r²SCAN predicts that ScInAl2N4 (P-4m2, No. 115) has a frequency of the lowest Γ-point optical mode (negative values denote imaginary frequencies) of 120.4 cm-1, an average lattice thermal conductivity at room temperature of 63.79 W m⁻¹ K⁻¹, a lattice thermal conductivity perpendicular to the c axis at room temperature of 82.45 W m⁻¹ K⁻¹, a c-axis lattice thermal conductivity at room temperature of 26.47 W m⁻¹ K⁻¹ and an orientation-averaged phonon thermal conductivity at room temperature for isotopically pure material of 64.02 W m⁻¹ K⁻¹.

PET-MAD-S 1.6 (machine-learned potential) gives Sr4CaS5 (I4/mmm, No. 139) a frequency of the lowest Γ-point optical mode (negative values denote imaginary frequencies) of 55.89 cm-1, an average lattice thermal conductivity at room temperature of 7.261 W m⁻¹ K⁻¹, a lattice thermal conductivity perpendicular to the c axis at room temperature of 8.163 W m⁻¹ K⁻¹ and an orientation-averaged phonon thermal conductivity at room temperature for isotopically pure material of 7.315 W m⁻¹ K⁻¹.

r²SCAN predicts that Ga2AsBi (R3m) (remark: metallic, and in good metals electrons carry most of the heat; the lattice part leaves out scattering by electrons, so may be too high) has a frequency of the lowest Γ-point optical mode (negative values denote imaginary frequencies) of 42.96 cm-1 and a lattice thermal conductivity perpendicular to the c axis at room temperature of 12.75 W m⁻¹ K⁻¹.

PBEsol predicts that WPtCd (P4/nmm, No. 129) has a frequency of the lowest Γ-point optical mode (negative values denote imaginary frequencies) of 29.54 cm-1.

MACE-MPA-0 (machine-learned potential) gives monoclinic ZnMoO4 a frequency of the lowest Γ-point optical mode (negative values denote imaginary frequencies) of 78.73 cm-1.

PBEsol predicts that RbKS5 (Cm, No. 8) (P = 3 GPa) has a frequency of the lowest Γ-point optical mode (negative values denote imaginary frequencies) of 58.47 cm-1.

SevenNet-l3i5 (machine-learned potential) predicts that Cu2GeS2Te (Imm2, No. 44) (uniaxially strained by -2% along [010]) has a frequency of the lowest Γ-point optical mode (negative values denote imaginary frequencies) of 63.18 cm-1.

PBEsol gives Zr2TaRu6Al3 (Cmmm, No. 65) a frequency of the lowest Γ-point optical mode (negative values denote imaginary frequencies) of 108.7 cm-1.

PBEsol gives Ga5AlP4As2 (P3m1, No. 156) (uniaxially strained by -1% along [11-20]) a frequency of the lowest Γ-point optical mode (negative values denote imaginary frequencies) of 40.89 cm-1.

PET-MAD-S 1.6 (machine-learned potential) gives ScZrN (P-6m2) (+1.5% biaxial strain in the (11-20) plane, other dimensions held) a frequency of the lowest Γ-point optical mode (negative values denote imaginary frequencies) of 47.64 cm-1.

HSE06 predicts that φ-AgIn2 (I4/mcm, No. 140) (P = 0.5 GPa) has a frequency of the lowest Γ-point optical mode (negative values denote imaginary frequencies) of 53.15 cm-1.

r²SCAN gives Cd6STe5 (P-3m1, No. 164) a frequency of the lowest Γ-point optical mode (negative values denote imaginary frequencies) of -63.18 cm-1.

PBEsol gives Ba2CdWO6 (I4/m, No. 87) (P = 4 GPa) a frequency of the lowest Γ-point optical mode (negative values denote imaginary frequencies) of 52.79 cm-1.

MACE-MPA-0 (machine-learned potential) gives Ca2TlInBr5Cl (P1, No. 1) a frequency of the lowest Γ-point optical mode (negative values denote imaginary frequencies) of 31.13 cm-1.

r²SCAN gives K4ZnSb2 (R-3m) (+2% biaxial strain in the (10-10) plane) a frequency of the lowest Γ-point optical mode (negative values denote imaginary frequencies) of 27.63 cm-1.

PBEsol predicts that Au2SiS3 (Cmc21, No. 36) has a frequency of the lowest Γ-point optical mode (negative values denote imaginary frequencies) of 31.86 cm-1, a mean electronic dielectric constant ε∞ of 6.811 and a n∞ (orientational average) of 2.610.